Simulation summary

compound	symmetry	system	functional	remark	¹⁷O principal hyperfine coupling constant (smallest in magnitude) [MHz]	oxygen-17 hyperfine interaction tensor eigenvalue with the middle absolute value [MHz]	¹⁷O HFC principal value A_ii (greatest in magnitude) [MHz]	core contribution to the ¹⁷O Fermi contact term [MHz]
monoclinic zirconia	-	Tc(Zr), charge +1, spin 1, about C1 symmetry, nucleus: O with 1 Tc at 2.13 Å, 3 Zr at 2.20 to 2.31 Å and 1 O at 2.42 Å, 2.13 Å from the atom with the most spin	HSE06	-	-0.53	-2.72	8.70	-1.14
HZO	#7	Y(Zr)–Ti(Hf) pair, polar orthorhombic phase, Hf and Zr in alternate (001) planes, charge 0, spin 1/2, about C1 symmetry, nucleus: O with 1 Ti at 1.93 Å, 1 Zr at 2.29 Å and 1 Hf at 2.46 Å, 2.23 Å from the atom with the most spin	HSE06	a lower, rearranged state exists	23.5	24.3	-209	68.2
monoclinic HfO2	P21/c	S on O's site next to Ti on Hf's site, charge +1, spin 1/2, on the O site with 3 Hf at a mean 2.08 Å, about C1 symmetry, nucleus: O with 3 Hf at 2.12 to 2.24 Å and 1 Ti at 2.45 Å, 2.72 Å from the atom with the most spin	HSE06	this charge is never the stable one	-2.22	-2.39	-15.2	3.42
rutile GeO2	P42/mnm	Zn on Ge's site, charge -1, spin 1/2, about D2h symmetry, nucleus: O with 3 Ge at 1.87 to 1.91 Å, 4.43 Å from the atom with the most spin, mean of 8 alike	HSE06	-	0.88	1.06	-6.27	1.87
anatase titanium dioxide	-	Co(Ti), charge +1, spin 1, about Cs symmetry, nucleus: O with 1 Co at 1.85 Å and 2 Ti at 1.97 Å, 1.85 Å from the atom with the most spin	HSE06	a lower, rearranged state exists	0.07	7.42	-7.96	0.49
HfSiO4	I41/amd	Ti on Hf's site next to a vacancy of O, charge -1, spin 1/2, about Cs symmetry, nucleus: O with 1 Si at 1.64 Å, 1 Hf at 2.09 Å and 1 Ti at 2.21 Å, 2.21 Å from the atom with the most spin	HSE06	-	1.31	2.80	4.21	-0.69
zircon (ZrSiO₄)	-	F(O)–Al(Si) pair, charge -1, spin 1/2, about Cs symmetry, nucleus: O with 1 Si at 1.62 Å and 2 Zr at 2.14 to 2.27 Å, 2.27 Å from the atom with the most spin	HSE06	-	0.24	2.14	2.28	-0.05
monoclinic gallium oxide	-	Oᵢ–Ge(Ga) pair, charge 0, spin 1/2, on the Ga site with 4 O at a mean 1.84 Å, about C1 symmetry, nucleus: O with 1 Ge at 1.88 Å, 1 Ga at 1.99 Å and 1 O at 2.00 Å, part of the defect and with the most spin	HSE06	this charge is never the stable one	-11.8	-13.4	-310	84.5